[PBE] Cd2AsCl (R3m): ΔH_f = -0.40 eV/atom
[PBE+U] orthorhombic GdEuLiTe3 (Pnma): ΔH_f = -1.62 eV/atom
[PBEsol] PdRu3GeSi3 (Pm): ΔH_f = -0.56 eV/atom
[PET-OMat-S (machine-learned potential)] tetragonal RbCsGe2Cl6 (P4/mmm): ΔH_f = -1.48 eV/atom
[r²SCAN+rVV10] cubic CrSe2 (Pa-3): ΔH_f = -0.60 eV/atom
[PBEsol] tetragonal Cu2AsF (P-4m2): ΔH_f = -0.39 eV/atom
[LAK] CaCu5-type Co5La (P6/mmm) (remark: doubtful: it includes the strain energy of another functional's geometry): ΔH_f = 0.12 eV/atom
[MACE-MPA-0 (machine-learned potential)] cubic AlCr4CuTe8 (F-43m): ΔH_f = -0.26 eV/atom
[PBE] K2MgZrO4 (F-43m): ΔH_f = -2.31 eV/atom
[PBEsol] rhombohedral MnZnSSe (R3m): ΔH_f = -0.42 eV/atom
[PET-MAD-S 1.6 (machine-learned potential)] LiBF4 (Cmcm) (remark: doubtful: it relaxed to a cell whose proportions differ from the given one's by over 8%): ΔH_f = -3.19 eV/atom; vs observed: LiBF4 (P3121): formation enthalpy -1838.4 kJ/mol (298 K)
[r²SCAN] rhombohedral Ge7S3Se4 (R3m), R3m-ordered, unlike-pair fraction 14% (remark: doubtful: it includes the strain energy of another functional's geometry): ΔH_f = -0.16 eV/atom
[MACE-MPA-0 (machine-learned potential)] PtNiSi2 (Pmn21): ΔH_f = -0.58 eV/atom
[PBE] tetragonal Ta3SbS10 (P4mm): ΔH_f = -0.30 eV/atom
[PET-MAD-S 1.6+D3(BJ) (machine-learned potential)] Cd7S5Se2 (R3m): ΔH_f = -0.82 eV/atom
[SCAN] hexagonal RuBNP (P-6m2) (remark: doubtful: it includes the strain energy of another functional's geometry): ΔH_f = 0.33 eV/atom
[r²SCAN] Hf2MoN3 (I4/mmm) (remark: doubtful: it includes the strain energy of another functional's geometry): ΔH_f = -1.47 eV/atom
[PBEsol] hexagonal In2Ni3Pd (P-6m2): ΔH_f = -0.09 eV/atom
[PBEsol] Na3TaNb2O9 (Cmmm): ΔH_f = -2.63 eV/atom
[SevenNet-l3i5 (machine-learned potential)] MgHgAsBr (P3m1): ΔH_f = -0.48 eV/atom
[PBE+D3] Ga2AsSb (P3m1): ΔH_f = -0.21 eV/atom
[MACE-MPA-0 (machine-learned potential)] Ga2AlNAs2 (Pm): ΔH_f = -0.31 eV/atom
[PBE] orthorhombic Ta4Ti4CN7 (Amm2) (remark: doubtful: it includes the strain energy of another functional's geometry): ΔH_f = -1.48 eV/atom
[PBE] trigonal ZnHgS2 (P3m1) (remark: doubtful): ΔH_f = -0.47 eV/atom
[revTPSS] SnGeSi2O8 (P3m1) (remark: doubtful: it includes the strain energy of another functional's geometry): ΔH_f = -2.04 eV/atom
[PET-OMat-S (machine-learned potential)] orthorhombic GaTa3 (Cmmm): ΔH_f = -0.09 eV/atom
[PBEsol] trigonal Zn3CdS4 (P3m1): ΔH_f = -0.74 eV/atom
[r²SCAN] orthorhombic Cd3HgS2Se2 (Pmm2): ΔH_f = -0.63 eV/atom
[PBE+D3(BJ)] Mo2PS2 (R-3m): ΔH_f = -0.55 eV/atom
[PW91] In2GaAlS6 (R3), R3 order with 12% unlike pairs (remark: doubtful: it includes the strain energy of another functional's geometry): ΔH_f = -0.69 eV/atom
[PBEsol] CaSrTi2O6 (Amm2): ΔH_f = -3.25 eV/atom
[revPBE] AlGa3As2Sb2 (P1), P1 order with 46% unlike pairs (remark: doubtful: it includes the strain energy of another functional's geometry): ΔH_f = -0.26 eV/atom